Computed values

Q: What does DFT (PBEsol) give for the (010) face of AgCuNiSn in No. 40 (8.9 Å film)?
A: The surface energy is 0.99 J/m2.

Task: estimate the HSEsol result for the (100) face of Ag3Mg3Zn2 in No. 71 (8.3 Å film) (remark: doubtful: it includes the strain energy of another functional's geometry).
Answer: surface energy 1.10 J/m2

Q: What does SG4 give for the (100) surface of Pb3S2Se in Immm (8.4 Å film) (remark: doubtful: it includes the strain energy of another functional's geometry)?
A: The surface energy is 0.34 J/m2.

Task: estimate the BEEF-vdW result for the (010) face of NiSiV in No. 62 (3.5 Å film) (remark: doubtful: it includes the strain energy of another functional's geometry).
Answer: surface energy 2.34 J/m2

Task: estimate the BEEF-vdW result for the (10-10) face of AcHO in No. 166 (7.2 Å film) (remark: doubtful: it includes the strain energy of another functional's geometry).
Answer: surface energy 1.02 J/m2

Task: estimate the HSE06 hybrid DFT result for the (110) face of Ag2CuMg in No. 225 (4.4 Å film) (remark: doubtful: it includes the strain energy of another functional's geometry).
Answer: surface energy 0.89 J/m2

Q: What does SevenNet-l3i5 (machine-learned potential) give for the (100) surface of ZrTiAs2Te2 in Imm2 (5.4 Å film)?
A: The surface energy is 0.79 J/m2.

Q: What does vdW-DF-cx give for the (110) face of Cd2SSe in No. 122 (6.3 Å film) (remark: doubtful: it includes the strain energy of another functional's geometry)?
A: The surface energy is 0.53 J/m2.

Q: What does r²SCAN+SOC give for the (100) face of Ga3PtSr in No. 63 (12.6 Å film) (remark: doubtful: it includes the strain energy of another functional's geometry)?
A: The surface energy is 1.20 J/m2.

Task: estimate the DFT (PBEsol) result for the (100) surface of Fe5Sn in C2/m (14.3 Å film).
Answer: surface energy 2.39 J/m2

Task: estimate the r2SCAN meta-GGA result for the (110) face of AlFeMnTi in No. 216 (6.2 Å film) (remark: doubtful: it includes the strain energy of another functional's geometry).
Answer: surface energy 1.94 J/m2

Q: What does r²SCAN+SOC give for the (11-20) face of AuCuSi2Y2 in No. 187 (8.3 Å film) (remark: doubtful: it includes the strain energy of another functional's geometry)?
A: The surface energy is 1.56 J/m2.

Q: What does DFT (PBEsol) give for the (100) face of Ag2Al in No. 129 (7.1 Å film)?
A: The surface energy is 1.16 J/m2.

Task: estimate the MEAM (force field) result for the (11-20) face of elemental iron (Fe) in No. 191 (9.5 Å film).
Answer: surface energy 2.14 J/m2
Experiment gives Fe (phase not stated) a mean surface energy of 2.08 J/m² (at the melting point).

Q: What does DFT-LDA give for the (110) face of PPtRu in No. 216 (3.9 Å film) (remark: doubtful: it includes the strain energy of another functional's geometry)?
A: The surface energy is 2.24 J/m2.

Task: estimate the DFT (PBEsol) result for the (110) face of Co3Ti4W in No. 123 (8.5 Å film).
Answer: surface energy 2.31 J/m2

Q: What does r²SCAN+SOC give for the (110) surface of BaCu4P2 in C2/m (11.4 Å film)?
A: The surface energy is 0.91 J/m2.

Q: What does PET-OMat-S (machine-learned potential) give for the (100) face of Cr4Fe5 in No. 139 (8.3 Å film)?
A: The surface energy is 2.86 J/m2.

Task: estimate the r2SCAN meta-GGA result for the (100) face of Co2SnZr2 in No. 65 (5.8 Å film).
Answer: surface energy 1.94 J/m2

Q: What does vdW-DF3-opt1 give for the (110) face of Ba2Zn in No. 139 (14.3 Å film) (remark: doubtful: it includes the strain energy of another functional's geometry)?
A: The surface energy is 0.48 J/m2.

Q: What does r2SCAN meta-GGA give for the (100) face of vanadium digermanide (VGe2) in No. 139 (4.9 Å film)?
A: The surface energy is 1.62 J/m2.

Q: What does HSE06 hybrid DFT give for the (010) face of BHf3Se3 in No. 11 (7.1 Å film) (remark: doubtful: it includes the strain energy of another functional's geometry)?
A: The surface energy is 1.50 J/m2.

Q: What does vdW-DF-C09 give for the (100) face of Co2PdSi2 in No. 127 (9.9 Å film) (remark: doubtful: it includes the strain energy of another functional's geometry)?
A: The surface energy is 2.79 J/m2.

Q: What does DFT-LDA give for the (110) surface of ScNi2Zn in P4/mmm (6.6 Å film) (remark: doubtful: it includes the strain energy of another functional's geometry)?
A: The surface energy is 1.61 J/m2.

Q: What does r2SCAN meta-GGA give for the (10-10) face of CGaHfTa in No. 164 (13.7 Å film)?
A: The surface energy is 2.77 J/m2.

Task: estimate the DFT (PBEsol) result for the (110) surface of Co4PtAl5 in P4/mmm (5.9 Å film).
Answer: surface energy 2.30 J/m2

Task: estimate the r2SCAN meta-GGA result for the (100) face of AlGaSb2 in No. 31 (17.3 Å film).
Answer: surface energy 0.53 J/m2

Task: estimate the r2SCAN meta-GGA result for the (010) face of Al3AsGa2P4 in No. 44 (3.9 Å film).
Answer: surface energy 0.75 J/m2

Q: What does HSE12s give for the (010) face of In2Pd2RhSnY3 in No. 38 (6.6 Å film) (remark: doubtful: it includes the strain energy of another functional's geometry)?
A: The surface energy is 1.38 J/m2.

Q: What does PET-OMAD-S (machine-learned potential) give for the (110) face of HfMgPtZn in No. 216 (4.5 Å film)?
A: The surface energy is 1.41 J/m2.

Q: What does PET-OMAD-S (machine-learned potential) give for the (0001) face of Ga2Mg in No. 194 (6.8 Å film) (remark: doubtful: the cells may differ in a second way, such as a distortion that only some of them made, so their differences needn't come from the stated change)?
A: The surface energy is 1.28 J/m2.

Q: What does HSE06 hybrid DFT give for the (10-11) face of Mo5Ta2 in No. 166 (3.8 Å film) (remark: doubtful: it includes the strain energy of another functional's geometry)?
A: The surface energy is 3.31 J/m2.